Simulation summary

Compound	Symmetry	Case	Functional	Remark	Result	measured
fcc Cu	-	under uniaxial strain of +1.6% in the [110] direction	DFT-PBEsol	-	electronic density of states near the Fermi level (within about 0.2 eV) 0.298 states/eV per atom; mean Fermi velocity ⟨vF⟩ 10.86 10⁵ m/s; energy relative to the unstrained structure 1.354 meV/atom; uniaxial tensile stress (negative in compression) 2.051 GPa	-
Hf₂Zr₂WC₅	R3̄m	(0001) in-plane biaxial strain of -1%	PET-OMAD-S (machine-learned potential)	-	V/N 12 Å^3/atom	-
TeI	-	two-dimensional structure, -1.5% equibiaxial in-plane strain	HSE06@PBE	-	electron affinity 4.3 eV	-
MgZnHf2O6	R3	-2.4% biaxial strain in the (0001) plane, other dimensions held	HSE06@PBE	-	calculated band gap 6.7 eV	-
LiCaHfNbO₆	F4̄3m	-	DFT-PBEsol	-	formation energy -2.9 eV per atom	-
NaMgHBr₂	Pmmm	P = 1.5 GPa	DFT-PBEsol	-	V/N 20 Å^3/atom	-
Ti4VC5	R-3m	-	PET-OMAD-S (machine-learned potential)	-	formation energy -0.9 eV per atom	-
body-centered cubic Au	-	-	WC	doubtful	electronic density of states near the Fermi level (within about 0.2 eV) 0.281 states/eV per atom	-
MgGeTi₂O₆	R3	(112̄0) in-plane biaxial strain of +3%	SevenNet-0+D3(BJ) (machine-learned potential)	-	energy relative to the unstrained structure 1.823 meV/atom; average in-plane normal stress (+ tensile, − compressive) 3.450 GPa	-
NbAg	P4/mmm	+1.5% biaxial strain in the (001) plane	DFT-PBEsol	-	electronic density of states near the Fermi level (within about 0.2 eV) 0.969 states/eV per atom; mean Fermi velocity ⟨vF⟩ 5.293 10⁵ m/s; energy relative to the unstrained structure 3.893 meV/atom; average in-plane normal stress (+ tensile, − compressive) 2.331 GPa	-
ScGa₃O₆	R3	-	GFN1-xTB (tight binding)	-	single-crystal elastic constant C44 34.36 GPa	-
B2 CsCl	-	+1.5% biaxial strain in (110), no Poisson relaxation	DFT-PBE	-	total (electronic + ionic) dielectric constant 11	unstrained CsCl (Pm-3m): static permittivity = 7.2 (infrared reflectivity oscillator fit)
WMoGe₂Si₂	Cm	(010) in-plane biaxial strain of -1.2%	PET-OMAD-S (machine-learned potential)	-	energy relative to the unstrained structure 5.411 meV/atom; average in-plane normal stress (+ tensile, − compressive) -5.282 GPa	-
osbornite (TiN)	-	under uniaxial strain of -1.2% in the [111] direction	DFT-PBE	-	electronic density of states near the Fermi level (within about 0.2 eV) 0.421 states/eV per atom; mean Fermi velocity ⟨vF⟩ 7.049 10⁵ m/s; energy relative to the unstrained structure 1.847 meV/atom; uniaxial tensile stress (negative in compression) -4.937 GPa	-
Cs2V2Al2O7	Cm	-	PBE+U	-	formation energy -2.6 eV per atom	-
inverse perovskite Ca₃SnO	-	-	CHGNet 0.3.0+D3(BJ) (machine-learned potential)	-	lowest Γ-point phonon frequency excluding acoustic modes (imaginary reported as negative) -99.68 cm-1	-
GaGe₂InTe₅	P3m1	-	DFT (r2SCAN)	doubtful: it includes the strain energy of another functional's geometry	formation energy -0.2 eV per atom	-
Zn₈S₅Se₃	P3m1	-	GLLB-SC	-	directionally averaged hole effective mass (harmonic mean) 0.459 m₀	-
GeSi7	P-43m	-3.6% biaxial strain in the (001) plane	DFT (LDA)	without LO-TO splitting	highest optical phonon frequency at Γ 510 cm-1	-
GaInO₃	R32	uniaxial ε_[0001] = +1.5%, ε⊥ = 0	DFT (r2SCAN)	-	mean nearest-neighbor separation 2.040 Å; distance from indium to the closest atom in its first coordination shell 2.098 Å; maximum distance from In to its first-shell neighbors 2.283 Å	-
WReSe2Te2	P3m1	-	rev-vdW-DF2	-	density 9.571 g/cm^3; mean nearest-neighbor separation 2.603 Å; cell parameter a 3.414 Å; c-axis lattice parameter 13.46 Å; avg. NN distance at the Re site (6 neighbors) 2.628 Å	-
Sr₂ZrFeO₆	Fm3̄m	-	DFT (r2SCAN)	doubtful	mean nearest-neighbor separation 2.078 Å; cell parameter a 7.882 Å; avg. NN distance at the Zr site (6 neighbors) 2.064 Å	-
beta-FeB	Pnma	-	DFT-PBEsol	-	maximum distance from B to its first-shell neighbors 1.791 Å	-
Cu₂InGaO₅	P6₃/mmc	-	DFT (LDA)	-	electronic density of states near the Fermi level (within about 0.4 eV) 0.642 states/eV per atom; maximum local spin moment 0.000 Bohr magnetons	-